Computed values

compound & symmetry & case & theory & remark & result \\
\hline
Ru & P6$_{3}$/mmc, No. 194 & substitutional S solute on the Ru site at the (0001) growth fault (I1) & r2SCAN & not checked against measurements; a lower structure may be missing & segregation energy at the site closest to the fault plane (negative = bound) -0.398 eV \\
gas-phase dissociative attachment (e + GaCl$_{2}$(OCH$_{2}$CF$_{3}$) → OCH$_{2}$CF$_{3}$ + GaCl$_{2}$⁻) & - & - & ωB97M-V//ωB97X-D3(BJ) & not checked against measurements & E$_{th}$ (thermochemical, 0 K) 0.63 eV \\
β-Si3N4 & P63/m & As on Si's site, net spin 1 μB at charge 0 and 0 μB at charge -1, in a metastable form at charge -1 & HISS & one charge is never the lowest (negative U); this method missed its lab check & (0/-) level relative to the valence band maximum 3.98 eV; (0/-) level's depth below the conduction band minimum 2.64 eV \\
Cl-terminated Si(111) with one Cl per top-layer Si atom & - & etch step (*Si)2SiCl2 → the surface without it + SiCl2(g) (SiCl2 leaving; once the site has reacted with 1 Cl2), 1.15 nm² supercell & rev-vdW-DF2//r2SCAN+rVV10 & r2SCAN+rVV10 missed its lab check on desorption; an adsorbed atom starts beneath the surface; includes the strain of a crowded layer & reaction energy including product desorption 0.12 eV \\
MoCl(OH) → Mo(OH) + Cl (gas phase) & - & - & ωB97M-V//ωB97X-D3(BJ) & not checked against measurements & energy required to break the bond at T = 0 K 4.26 eV \\
the reaction Ir(C2H4)2Cp(g) + 37/2 O3(g) → Ir(s) + C2H4(g) + 7 CO2(g) + 37/2 O2(g) + 9/2 H2O(g) & - & - & ωB97M(2) with measured sublimation enthalpies & the same calculation in ωB97M-V missed its lab check & reaction enthalpy at 298 K -74.47 eV \\
pair of neutral Ca and Tc atoms in vacuum & - & lowest-energy electronic solution found, vs. two non-interacting atoms & scalar-relativistic r2SCAN & not checked against measurements & E$_{int}$ at R = 0.25 Å 9057.1 eV; E$_{int}$ at R = 0.3 Å 6018.3 eV; E$_{int}$ at R = 0.35 Å 4119.6 eV; E$_{int}$ at R = 0.4 Å 2854.3 eV; E$_{int}$ at R = 0.45 Å 2047.1 eV; E$_{int}$ at R = 0.5 Å 1509.3 eV \\
InGaZnO4 & P2/m & F on O's site next to N on O's site, with its cations ordered, in its lowest form at each charge & r2SCAN & not checked against measurements & lowest eigenvalue of the elastic dipole tensor in charge state 0 (positive for lattice expansion) 1.9 eV; P$_{2}$ (q = 0), elastic dipole tensor eigenvalue with P$_{1}$ ≤ P$_{2}$ ≤ P$_{3}$ (positive for expansion) 3.0 eV; P$_{1}$ in the 0 charge state (elastic dipole principal values ordered P$_{1}$ ≥ P$_{2}$ ≥ P$_{3}$, positive for dilatation of the crystal) 5.1 eV \\
SiH on Mo(321) & - & - & rev-vdW-DF2 & some starts fell apart, so it may be short-lived & Bader charge on the adsorbate (net) -0.51 e; adsorbate-induced work function change, one adsorbate per 1.11 nm² 0.04 eV; maximum harmonic vibrational wavenumber of the adsorbate 1311 1/cm \\
bare TiN(100) & - & reaction RuO4 → RuO3* + O* at a full inhibitor layer of acetylacetone (enol) (bound by Hacac → C5H7O2* + ½ H2; 3.4 per nm²), 1.78 nm² cell, gas at 10 Pa & transition-state theory on rev-vdW-DF2//r2SCAN+rVV10 & not checked against measurements; each molecule is taken to wait as the bound ion; from a constrained structure, not a true saddle; the rate leaves out the wait in a deeper state, so may be far too fast; the top may be a constrained point on the way into the layer; with estimated vibrations & log10 of the reverse rate constant in s⁻¹ at 250 °C -6.1; log10 of the fraction of impinging molecules that react at 250 °C -2.2 \\
bare Ru(0001) surface relative to the AlN(0001) surface with NH$_{2}$ on three quarters of its outermost Al atoms and NH$_{3}$ on the remainder & - & initial uptake of RuO4 with no inhibitor, under 10 Pa of precursor & transition-state theory on optB88-vdW//r2SCAN+rVV10 (no better than guessing on published processes) & r2SCAN+rVV10 missed its lab check on sticking probabilities; first steps on ideal surfaces, not a film's selectivity; the limits are for a further step that takes 1 s or no time; this approach missed its lab check on selectivity; uptake on Ru(0001) may be too high & lower estimate of log10 of the relative uptake rate, Ru(0001) vs. AlN, at T = 150 °C 22.3; lower estimate of log10 of the relative uptake rate, Ru(0001) vs. AlN, at T = 250 °C 18.7; lower estimate of log10 of the relative uptake rate, Ru(0001) vs. AlN, at T = 350 °C 16.2; upper bound for the uptake rate on Ru(0001) relative to that on AlN, as log10, at 150 °C 28.9; upper bound for the uptake rate on Ru(0001) relative to that on AlN, as log10, at 250 °C 26.7; upper bound for the uptake rate on Ru(0001) relative to that on AlN, as log10, at 350 °C 25.1 \\
MgAl2O4 spinel & Fd-3m & interstitial F & HSE06 & the guest may have taken a host atom's site & nearest-neighbour F–Al distance, charge state +1 1.91 Å \\
antipolar Pbca phase of ZrO$_{2}$ with 6.25% Ti substitution on the cation sublattice & - & film constrained in plane to the (111) net of the polar phase, biaxially strained by +1%, own lowest-energy orientation, alloy modeled by one Zr$_{30}$Ti$_{2}$O$_{64}$ SQS & HSE06 on r2SCAN+rVV10 geometries & not checked against measurements & relative energy (polar Pca2_1 film = 0) 12.2 meV per formula unit \\
the reaction Rh(C2H4)2(Cp)* + O* → Rh(cyclo[CCHCHCHCH])(C2H4)2* + OH* on Rh(211) & - & - & optB88-vdW//rev-vdW-DF2 & this method puts whole depositions too far uphill & energy change of the surface reaction, each species adsorbed on its own -1.40 eV \\
first transition state in the aqueous cleavage of the Si-Si bond of Si(OH)3-SiH3 (a cluster model of silicon) by F⁻ & - & 2 further explicit waters, etchant at 1 mol/L, associative path; at this point: Si-F forms & ωB97M-V/SMD//B3LYP-D4 & - & Wiberg bond index of the Si–Si bond to the leaving group 0.89; IAO partial charge of the central Si 1.54 e; IAO partial charge of the leaving silicon atom 0.30 e; Wiberg bond order of the Si–F bond being formed 0.17 \\
substitutional defect Ga_Te in an unsupported GaTe sheet one monolayer thick & - & - & r2SCAN+rVV10 & such values missed their lab check & (0/-) level relative to the valence band maximum 0.89 eV; (0/-) level's depth below the conduction band minimum 0.95 eV; vacuum-aligned ε(0/-1) -4.64 eV \\
(101)-oriented alpha-cristobalite SiO$_{2}$ with 4.9 Q3 Si-OH surface sites per nm² & - & band of the O-H stretch of OH bonded to Hf and Si (one mode per cell) at the reacting site before the step Hf-O-H* + HfCl4 → Hf-O-HfCl3* + HCl (earlier: HfCl4 binds at O-H and loses Cl as HCl, then H2O replaces the grafted group's Cl with OH, releasing HCl (three times)), 1.6 nm² surface cell & r2SCAN+rVV10 & such values missed their lab check in r2SCAN+rVV10 & ω$_{harm}$ 3693 1/cm; Morse-estimated fundamental ν$_{01}$ 3501 1/cm; harmonic wavenumber with deuterium substituted for hydrogen 2688 1/cm \\
AlN(0001) with θ(NH$_{2}$) = 0.75 and θ(NH$_{3}$) = 0.25 per top-layer Al atom & - & tris(acetylacetonato)ruthenium adsorbed, surface cell area 1.00 nm² & optB88-vdW//r2SCAN+rVV10 & not checked against measurements; crowded by its periodic images; the polar slab has an unscreened field & molecular ΔE$_{ads}$ (negative for binding) -1.12 eV \\
Ni$_{6}$Si$_{2}$B & P$\bar{6}$2m, No. 189 & r2SCAN-relaxed structure & LAK + Boltzmann transport with a constant mean free path & the same calculation in r2SCAN missed its lab check; so anisotropic that a polycrystal's value can lie far from the mean & effective carrier density derived from the magnitude of the averaged Hall coefficient at 295 K 8.67 ×10²² cm⁻³; μ$_{H}$(295 K) per nm of mean free path 0.622 cm²/Vs \\
interstitial B in a stack of monoclinic ZrO2(010) between TiN(001) electrodes with 5.5 more O per nm² & - & 1.2 Å from the electrode's outer plane at interface 1, 9.2×10¹³ per cm² & PBEsol & one site in one model; includes a wider rearrangement of the stack; only its sign was checked against measurements & electron injection barrier shift (positive = EWF increase) -0.12 eV \\
the reaction Al(CH2CHCH2)Cl* → Al(CH2CHCH2)* + Cl* on Al/Co-terminated CoAl(110) & - & - & harmonic transition-state theory on rev-vdW-DF2 & this method missed its lab check on barriers & log10 of the forward rate coefficient in s⁻¹ at 200 °C 8.7; log10 of the forward rate coefficient in s⁻¹ at 300 °C 9.3; log10 of the forward rate coefficient in s⁻¹ at 400 °C 9.7; lg(k$_{rev}$/s⁻¹) at 300 °C, site-normalised, unit coverages 10.6 \\
H-containing amorphous SiOCN (11 at.% H, simulated as Si$_{40}$O$_{40}$N$_{18}$C$_{10}$H$_{14}$) & - & reaction Si-C + HF → Si-F + H-C of one molecule with one Si-C bond, mean of representative bonds, n = 3 & r2SCAN+rVV10 & this method missed its lab check on reaction energies; the glass is a bond-switching model & overall reaction energy from the free gas molecule and guest-free glass to the product (negative if downhill) -0.66 eV \\
gas-phase reaction ZnEt2 → ZnHEt + C2H4 & - & - & transition-state theory on r2SCAN-D4//PBE0-D3(BJ) & not checked against measurements & log10 of the HPL rate constant k∞ in s⁻¹ at 200 °C -6.6; log10 of the HPL rate constant k∞ in s⁻¹ at 300 °C -3.2; log10 of the HPL rate constant k∞ in s⁻¹ at 400 °C -0.8 \\
the aqueous cleavage of the B-O bond of B(OH)2-OSi(OH)3 (a cluster model of borosilicate glass) by water (helped by F⁻) & - & 3 further explicit waters, etchant at 1 mol/L, associative path & ωB97M-V/SMD//B3LYP-D4 & this method missed its lab check & Gibbs free energy barrier at 25 °C (largest rise from the reactants or any preceding minimum) 41.3 kJ mol⁻¹; log10 of the Eyring rate constant per bond (s⁻¹) at 25 °C and 1 M etchant 5.6; dilute-limit log k at 25 °C (k = second-order Eyring rate constant per bond in M⁻¹ s⁻¹) 5.6 \\